DFT results

DFT (r2SCAN) gives TaTiZnSi in No. 69 (remark: doubtful: it includes the strain energy of another functional's geometry) a mixing energy relative to Ti2ZnSi and Ta2ZnSi in the Pmmm structure of -26.57 meV atom⁻¹.